Formula, Symmetry, Case, Theory, Remark, Result
amorphous form of Ga2O3, -, "O atom (bonded to 3 Ga; 3.55 Å from the defect) at interstitial H (charge -1; as a hydroxyl; nearest metals Ga at 2.4 Å, Ga at 2.5 Å, Ga at 2.6 Å, Ga at 2.6 Å and Ga at 2.9 Å)", DFT (r2SCAN), such values missed their lab check; a learned potential made the glass; metals trap two of the electrons; includes a lasting rearrangement of the glass, quadrupole coupling C_Q of ¹⁷O 4.74 MHz; field-gradient asymmetry η 0.26
O2 dissociation (O2* → 2 O*) on Ir(111) with 3.1 preadsorbed acac ligands per nm², -, "1.61 nm² cell, acac: acetylacetonate", harmonic transition-state theory on optB88-vdW//rev-vdW-DF2, the same calculation in rev-vdW-DF2 missed its lab check on clean surfaces' barriers; the layer rearranges into a lower form than its reference; the layer has a lower arrangement that the search missed; counts from the reactant's rearranged layer; the search may have missed a lower arrangement of the layer, "log10 of the backward rate constant in s⁻¹ (300 °C, per site at unit coverages) -6.5"
decomposition of adsorbed SiH4 to adsorbed SiH3 and adsorbed H on silicon-terminated tetragonal WSi2(112) with 7.2 extra silicon atoms preadsorbed per square nanometer, -, 1.24 nm² cell, RPBE//rev-vdW-DF2, the surface itself rearranges; an adsorbed state may be short-lived, reverse activation barrier from the separately adsorbed products 1.66 eV
zircon-type hafnium silicate, -, "antisite Si on the Hf sublattice neighboring a Ti atom occupying a Hf lattice site, charge +1, spin 1/2, about C1 symmetry, nucleus: O with 1 Si at 1.64 Å and 2 Hf at 2.14 to 2.24 Å, 2.54 Å from the atom with the most spin", r2SCAN on HSE06 geometries, in a test radical the isotropic part was over 25% off the all-electron value, isotropic ¹⁷O hyperfine coupling a -20.1 MHz; axial ¹⁷O hyperfine coupling b (A∥ = a + 2b) -17.6 MHz
"hydroxylated MgO(111), with 13.1 bridging OH per nm²", -, "reaction O-H* + Si2Cl6 → O-Si(SiCl3)Cl2* + HCl (first ligand exchange; SiCl3 = trichlorosilyl), 0.91 nm² cell", RPBE//r2SCAN+rVV10, not checked against measurements, "reaction energy (from the separated reactants to the separated products) 0.04 eV; reaction energy (from the separated reactants to the adsorbed products, before desorption) 0.14 eV; desorption energy of the gaseous product -0.09 eV"
non-crystalline In-Ga oxide of metal composition In:Ga = 1:5, -, "O atom (of a hydroxyl; neighbours Ga at 2.00 Å (which has 5 O), In at 2.17 Å (6 O), In at 2.43 Å (5 O); H at 0.981 Å; 0.98 Å from the defect) at an O vacancy holding two H (charge +2; as one H on metal and a hydroxyl; the missing O was bonded to 3 Ga; nearest metals Ga at 1.9 Å, Ga at 2.2 Å, Ga at 2.3 Å, In at 3.5 Å and Ga at 3.7 Å)", HSE06 on r2SCAN geometries, such values missed their lab check; a learned potential made the glass, quadrupole coupling C_Q of ¹⁷O 5.28 MHz; field-gradient asymmetry η 0.71
Al3Sc (scandium trialuminide), "Pm-3m, #221", "L12 structure, in biaxial tension in (100), equal strains in the plane, free along its normal", RPBE, past the first instability in r2SCAN, mean in-plane true stress (at 9.4% biaxial strain) 10.1 GPa; mean in-plane true stress (at 10% biaxial strain) 10.2 GPa; mean in-plane true stress (at 10.2% biaxial strain) 10.1 GPa; mean in-plane true stress (at 10.5% biaxial strain) 9.75 GPa; mean in-plane true stress (at 11% biaxial strain) 8.20 GPa; mean in-plane true stress (at 12% biaxial strain) 6.82 GPa
monoclinic HfO2(001) sandwiched between TiN(111) electrodes, -, "interstitial N (1.4 Å outside the electrode's outer plane; nearest its centre are N at 0.0 Å, Ti at 2.1 Å and Hf at 2.1 Å) in a stack", PBEsol on r2SCAN geometries, atoms' shifts narrowly missed their lab check; one small model of the interface, initial-state Ti 2p binding-energy shift caused by the defect (one atom 2.1 Å from the defect's centre) 0.13 eV; initial-state Hf 4f binding-energy shift caused by the defect (one atom 2.1 Å from the defect's centre) 0.12 eV; initial-state Hf 4f binding-energy shift caused by the defect (one atom 2.2 Å from the defect's centre) 0.10 eV; initial-state Ti 2p binding-energy shift caused by the defect (one atom 2.2 Å from the defect's centre) 0.14 eV; initial-state Ti 2p binding-energy shift caused by the defect (one atom 2.3 Å from the defect's centre) 0.17 eV; initial-state O 1s binding-energy shift caused by the defect (one atom 2.7 Å from the defect's centre) -0.18 eV
F_i in a-Ga-Zn-O (Ga:Zn = 2:1), -, "at a site where it rests at charge -1 as a fluoride ion, with F bonded to Ga at 1.92 Å, Zn at 2.09 Å, Fermi level at the conduction band minimum, against ½F2", DD-PBE0, a learned potential made the glass; not checked against measurements; one site in one model, formation energy (charge -1) -4.36 eV
oxygen vacancy with incorporated nitrogen near the interface between amorphous Al2O3 and the amorphous InGa3Zn2O8 beneath it, -, 0.7 Å into the amorphous Al2O3 from interface 1, HISS, one site in one model; the passivant doesn't stay bonded at the defect; includes a wider rearrangement of the stack; an unsure charge correction; the same calculation in HSE06 missed its lab check, transition level above valence band of amorphous InGa3Zn2O8 (+5/+4) 1.86 eV
gaseous Sb(NHMe)3, -, name: tris(methylamido)antimony, binary-encounter-Bethe (BEB) theory on Hartree-Fock orbitals with an ωB97M-V threshold, not checked against measurements, total electron-impact ionization cross section at 70 eV 19.8 Å²; total electron-impact ionization cross section at 100 eV 19.2 Å²; total electron-impact ionization cross section at 200 eV 15.2 Å²; total electron-impact ionization cross section at 500 eV 8.85 Å²; total electron-impact ionization cross section at 1000 eV 5.34 Å²
4H-SiC (P63mc) with Ti on 2.78% of the Si sites (1.3×10²¹ cm⁻³), -, "periodic array of neutral dopants, site beside 4 C (quasi-cubic), at the undoped r2SCAN lattice, site symmetry 3m, no spin-orbit coupling", HSE06 on r2SCAN geometries, "not checked against measurements; another form is close in energy, and other methods may prefer it", mean energy of the lowest Ti d level in the conduction band (above the valence band edge) 3.17 eV; bottom of the lowest Ti d level in the conduction band (above the valence band edge) 3.17 eV; top of the lowest Ti d level in the conduction band (above the valence band edge) 3.17 eV; filling of the lowest Ti d level in the conduction band 0.0 %; share on Ti of the lowest Ti d level in the conduction band 34 %
"In-Ga-Zn oxide (amorphous, 2:1:1 metal atomic ratio)", -, "Zn atom (bonded to 4 O; 3.38 Å from the defect) at an O vacancy (charge 0; the missing O was bonded to 1 In and 2 Ga; nearest metals In at 1.6 Å, Ga at 1.7 Å, Ga at 2.2 Å, Zn at 3.4 Å and Zn at 3.5 Å)", HSE06 on r2SCAN geometries, such values missed their lab check; a learned potential made the glass, quadrupole coupling C_Q of ⁶⁷Zn 24.8 MHz
hexagonal 2H-MoSe2 (P63/mmc) with Se sites 1% occupied by Sb (3.2×10²⁰ dopants/cm³), -, "bulk layered crystal, periodic array of neutral dopants, at the undoped r2SCAN+rVV10 lattice, no spin-orbit coupling", r2SCAN on r2SCAN+rVV10 geometries, not checked against measurements, number of free holes per dopant 1
Ta diffusion in the Ru bulk, -, -, DFT (r2SCAN), this method missed its lab check, activation energy including any defect formation 5.10 eV
rutile titanium dioxide, "P42/mnm, #136", "W atom occupying a Ti lattice site, charge 0, spin 1, about Cs symmetry, nucleus: W with 6 O at 1.87 to 1.99 Å, part of the defect, 3.61 Å from the atom with the most spin", DD-PBE0 on HSE06 geometries, "transition-metal guests' couplings missed their lab check; much of the isotropic part may be the PAW potential's error; the PAW potential made test molecules' isotropic parts too large; the orbital term is left out, and may be large; the isotropic part lacks core polarization", isotropic ¹⁸³W hyperfine coupling a -40.0 MHz
clean Si(001)-(2×1) surface with Sb as the topmost atomic layer, -, "reaction N (adatom) + Sb (top layer) → N (top layer) + Sb (adatom) (incorporation of an adatom), 2.36 nm² cell", RPBE//r2SCAN+rVV10, not checked against measurements; includes a rearrangement of the surface, incorporation energy (negative if favourable) -2.17 eV
"trimethylsilylated amorphous SiO2 (2.1 OSi(CH3)3 nm⁻², 2.1 OH nm⁻²)", -, "etch step (*O)3Si(OH) + HF(g) + H2O(g) → (*O)3SiF + H2O(g) + H2O(g) (HF replacing OH, with H2O as the proton's relay), at the Si that starts bonded to O at 1.60, O at 1.61, O at 1.62 and O at 1.65 Å, whose 1.62 Å bond breaks, 1.45 nm² cell", r2SCAN+rVV10, not checked against measurements; one patch of a glass that a learned potential made; one site of one small amorphous model, "co-adsorption energy of both molecules before reaction (negative if bound) -1.22 eV; reaction energy (from the separated reactants to the separated products) -0.11 eV; reaction energy (from the separated reactants to the separated products, at the best site found) -0.20 eV; reaction energy (from the separated reactants to the adsorbed products, before desorption) -1.32 eV; desorption energy of both gaseous products 1.21 eV"
amorphous In-Ga oxide (In:Ga = 1:1), -, "O atom (bonded to 2 In and 2 Ga at 1.91 to 2.44 Å), defect-free, quenched sample 6", DFT (r2SCAN), "such values missed their lab check; a learned potential made the glass; the sign means little, as η is near 1", quadrupole coupling C_Q of ¹⁷O -2.29 MHz; field-gradient asymmetry η 0.92
β-Si3N4(0001) slab with 6.0 NH2 and 6.0 NH surface sites per nm², -, "reaction Al-N-H* + BCl3 → Al-N-BCl2* + HCl (next cycle's ligand exchange; following N-H* + AlMe3 → N-AlMe2* + CH4 and then N-AlMe2* + NH3 → N-AlMe(NH2)* + CH4 and then N-AlMe(NH2)* + NH3 → N-Al(NH2)2* + CH4; the grafted Al is bonded to one N and two NH2 of the surface), 1.50 nm² cell", r2SCAN+rVV10, this method missed its lab check on barriers, "activation barrier (from the adsorbed state) 0.74 eV; transition-state energy (relative to the separated reactants) -1.37 eV; reverse barrier (from the adsorbed products) 0.05 eV; overall barrier (largest rise from any state to a later one, desorption included) 1.28 eV"
Ru solute at the Σ13(510)[001] symmetric tilt grain boundary of fcc Cu, -, "substituting for Cu, 3.07 solute atoms per nm²", LDA + Landauer transport, the same calculation in r2SCAN missed its lab check on pure metals' clean boundaries; what a magnetic solute adds depends strongly on the functional; the functionals differ on the solute's moment; may not be converged; its magnetic state is unsure, specific resistance added to the clean boundary's 0.327 fΩ m²; specific resistance 0.436 fΩ m²; mean electron reflection probability 33.1 %; Landauer conductance per area 0.7587 ×10¹⁵ S/m²
a free-standing (-111) film of 6 cation layers cut from monoclinic (P21/c) Hf0.5Zr0.5O2, -, "Hf and Zr in alternate planes, bare, doped with 1 Ta for Hf and 1 N for O per 44 Å² cell, dopants in the middle layers", r2SCAN+rVV10, not checked against measurements, solution energy (taking up monoclinic TaON and giving off monoclinic HfO2) 0.498 eV per Ta; magnitude of the change on doping in the vacuum-level step 0.17 eV
non-crystalline Ga-Zn oxide of metal composition Ga:Zn = 1:5, -, "Zn atom (bonded to 3 O; 3.53 Å from the defect) at an O vacancy holding two H (charge 0; as two H on metals; the missing O was bonded to 4 Zn; nearest metals Zn at 2.0 Å, Zn at 2.1 Å, Zn at 2.4 Å, Zn at 2.8 Å and Zn at 2.9 Å)", HSE06 on r2SCAN geometries, such values missed their lab check; a learned potential made the glass; includes a lasting rearrangement of the glass, quadrupole coupling C_Q of ⁶⁷Zn 51.8 MHz
InAl3P4, P-43m, "Sb on In's site, an ordered alloy", DD-RSH-CAM, -, emission width at 300 K (hole capture at charge +1) 0.29 eV
amorphous InGaZnO4 with 6.9 OH/nm², -, "reaction O-SiH2Cl* + H2O → O-SiH2(OH)* + HCl (co-reactant's ligand exchange; following O-H* + SiH2Cl2 → O-SiH2Cl* + HCl; the grafted Si is bonded to one O of the surface), 1.16 nm² cell", ωB97M-V//r2SCAN+rVV10, r2SCAN+rVV10 missed its lab check on barriers; one patch of a glass that a learned potential made; other bonds change too; the saddle covers only part of the step, activation barrier (from the adsorbed state) 1.21 eV; transition-state energy (relative to the separated reactants) 0.50 eV; reverse barrier (from an intermediate) 1.21 eV
the reaction Al(acac)* → Al* + acac* on Rh(100), -, acac: acetylacetonate, RPBE//rev-vdW-DF2, DFT didn't follow the whole path, activation barrier from the adsorbed reactant 0.95 eV
non-crystalline In-Ga oxide of metal composition In:Ga = 1:2, -, "O atom (neighbours Ga at 1.83 Å (which has 4 O), Ga at 1.89 Å (4 O), In at 2.16 Å (4 O)), defect-free, quenched sample 4, 1 eV broadening, energy scale calibrated to ZnO's measured peak", r2SCAN with half a core hole, such values missed their lab check; a learned potential made the glass, onset of the O K-edge absorption (where the cross-section reaches 0.25 Mb) 532.49 eV; centroid of the O K-edge absorption (over 528 to 548 eV) 538.70 eV; peak energy of the O K-edge absorption (1st of 3 peaks) 536.4 eV; peak energy of the O K-edge absorption (2nd of 3 peaks) 543.0 eV; peak energy of the O K-edge absorption (3rd of 3 peaks) 546.5 eV
the aqueous cleavage of the Si-O bond of Si(OH)3-OB(OH)2 (a cluster model of borosilicate glass) by OH⁻ with N(CH3)4⁺, -, "3 further explicit waters, etchant at 1 mol/L, its parts already together, associative path", B3LYP-D4/C-PCM, this method missed its lab check, Gibbs energy rise at 25 °C (between the two points that set ωB97M-V's barrier) 70.4 kJ/mol
"monoclinic (P21/c) HfO2 with Sr on 6.25% of the cation sites and compensating vacancies on 3.12% of the O sites, with the dopants filling adjacent cation planes in turn, normal to the polar phase's c axis", -, "stress-free, Hf30Sr2O62 cell", HSE06 on r2SCAN+rVV10 geometries, not checked against measurements, energy relative to the polar Pca21 phase -59.2 meV per formula unit
clean NiSi(010) surface (indexed in Pnma with b as the shortest axis), -, "C atom (bonded to 3 H and C; 3.8 Å above the adsorbate-free surface's top heavy atom; one of 2 alike) of intact adsorbed SiH2(NEt2)2, coverage 0.44 per nm²", r2SCAN+rVV10, "the thin slab distorts; the surface is metastable, as it has a lower form", bond length C-H 1.09 Å; bond length C-C 1.52 Å
the reaction MoH2Cp2(g) + 7 NH3(g) → MoN(s) + 2 C2H2(g) + 6 HCN(g) + 23/2 H2(g), -, -, optB88-vdW//rev-vdW-DF2, "this method missed its lab check, putting depositions too far uphill", electronic reaction energy 15.29 eV; reaction free energy with each gas at 1 bar (200 °C) 5.16 eV; reaction free energy with each gas at 1 bar (300 °C) 3.59 eV; reaction free energy with each gas at 1 bar (400 °C) 1.99 eV
cubic BN (F-43m) doped with Be on 3.12% of the B sites (2.7×10²¹ cm⁻³), -, "periodic array of neutral dopants, at the undoped r2SCAN lattice, no spin-orbit coupling", HSE06 on r2SCAN geometries, this method missed its lab check, computed change in the band gap (undoped host with as many holes in jellium) -0.022 eV; optical effective mass (undoped host with as many holes in jellium) 0.692 m_e; unscreened plasma energy (undoped host with as many holes in jellium) 2.30 eV